Simulation summary

[r2SCAN+rVV10] P63/mmc V2AlC(0001) on P-3m1 ThCu2P2(0001): shortest film–substrate distance = 2.39 Å, interfacial dipole shift = 0.29 eV
[r2SCAN] Br as an interstitial at the interface of Ge on Si(110), 1.59×10¹⁴ per cm² (remark: another sort of site lies lower): relative energy of an interstitial in bulk silicon (main interface site as zero) = 0.25 eV, relative energy when substituting for Si in the bulk-like region of Si (main interface site = 0) = 0.20 eV, energy difference ΔE for Ge-site substitution in the first Ge atomic layer, measured from the main interface site = -0.27 eV, energy for Ge-site substitution in the second atomic layer of Ge with respect to the main interfacial site = -0.36 eV, energy difference, interfacial interstitial minus principal interface site = 0.00 eV, relative energy when substituting for Ge in the bulk-like region of Ge (main interface site = 0) = -0.46 eV
[r2SCAN+rVV10] nickel antimonide (10-10)/nickel fluoride (110) stack (remark: this method failed a lab check: work of separation): work of interfacial separation = 0.50 J/m2
[r2SCAN+rVV10] magnesium aluminate (100)/zinc germanium arsenide (100) stack: shortest film–substrate distance = 1.87 Å
[a dielectric-dependent hybrid + SOC] K₀.₅Ag₀.₅NbO₃–Ca₀.₅Pb₀.₅SnO₃ heterointerface, pseudomorphic on Ca₀.₅Pb₀.₅SnO₃(001) (remark: this method failed a lab check: barrier for electrons): conduction band discontinuity ΔE_c (positive if higher in the second layer) = 0.970 eV
[r2SCAN+rVV10] ScPd₃(100)/indium phosphide (110) stack: shortest film–substrate distance = 2.29 Å, interfacial dipole shift = 0.21 eV
[r2SCAN+rVV10 with HSE06 band edges] Pnma SrH2(001) on P-4m2 InGaSb2(001) [zincblende (100)]: valence band discontinuity ΔE_v (positive if higher in the film) = -2.80 eV, conduction band discontinuity ΔE_c (positive if higher in the film) = 1.30 eV
[r2SCAN+rVV10] Pm-3m Ti3AlN(100) on P4/nmm NaMgAs(001) (remark: this method failed a lab check: work of separation): work of interfacial separation = 0.62 J/m2
[r2SCAN with HSE06 band edges] YNi3 on AlGaN2(0001) (remark: this method failed its lab check): n-type SBH = 1.62 eV, p-type SBH = 2.56 eV
[r2SCAN+rVV10] Ca₃Ti₂O₇(100)/Sr₂ZnN₂(001) stack: work of interfacial separation = 1.87 J/m2, shortest film–substrate distance = 2.33 Å, interfacial dipole shift = 0.97 eV
[r2SCAN+rVV10 with HSE06 band edges] Fm-3m TiC(100) on Pmc21 AlGaN2(010) [wurtzite (10-10)] (remark: this method failed a lab check: a barrier's change between two metals on one substrate): n-type SBH = 1.96 eV, p-type SBH = 2.43 eV
[r2SCAN+rVV10] nickel germanide (111) (MnP type) covered by CuAu(101): work of separation (WoS) = 2.36 J/m2, effective work of adhesion min(W_sep, 2γ_metal) = 2.36 J/m2, interfacial separation = 1.90 Å
[r2SCAN+rVV10] Fm-3m NbN(100) on Amm2 BaTiO3(100) (remark: this method failed a lab check: work of separation): work of interfacial separation = 1.80 J/m2
[r2SCAN] a-SiSnO₄ in contact with gallium nitride (remark: a learned potential made the glass): density of the dielectric = 3.737 g cm⁻³, ion-clamped dielectric constant of the insulator = 2.690
[r2SCAN] Pd2Ge on AlGaN2(10-10): specific interfacial energy = 2.00 J/m2
[r2SCAN+rVV10] Nb₅Te₄(100)/cubic zirconia(110) stack: shortest film–substrate distance = 2.21 Å, interfacial dipole shift = 2.07 eV